Simulation summary

unsupported 2-cation-layer Hf$_{0.5}$Zr$_{0.5}$O$_{2}$ (101) slab cleaved from the tetragonal P42/nmc phase, indexed with a = 3.6 Å, b = 3.6 Å, c = 5.2 Å, Hf and Zr on alternating planes, each surface with 4 × (2 F in place of one O) per 45 Å² | one-shot HSE06 on r2SCAN+rVV10 orbitals and geometries (remark: not checked against measurements; the film left that phase as it relaxed, and what it became depends on the search; the phase may yet survive in DFT) | slab excess energy over the bulk crystal and isolated HF and H$_{2}$O at 0 K, divided by the combined area of both faces: -1.158 J/m2 | energy with respect to the bulk monoclinic (P21/c) phase and isolated HF and H$_{2}$O molecules at 0 K: -688.8 meV per cation | reaction energy relative to the bare film per O replaced by 2 F, consuming HF and releasing H$_{2}$O (negative if favorable): -1.605 eV
a free-standing (100) film of 8 cation layers cut from tetragonal (P42/nmc) HfO2, indexed on a 3.6 × 3.6 × 5.2 Å cell, at -1.5% biaxial strain, bare | one-shot HSE06 on r2SCAN+rVV10 orbitals and geometries (remark: not checked against measurements; the film left that phase as it relaxed, and what it became depends on the search) | surface excess energy per unit area, averaged over both sides and referenced to the equally strained crystal: 1.176 J/m2 | E$_{rel}$ (ref. bulk m-phase, P21/c, at zero strain): 501.1 meV per cation